First-principles data

ZrNbCu2Si4 (P4mm) by HISS → density of electronic states g(E) within roughly 0.4 eV on either side of the Fermi level 0.152 states/eV per atom
gamma-MoC (P-6m2) by HSE → density of electronic states g(E) within roughly 0.4 eV on either side of the Fermi level 0.171 states/eV per atom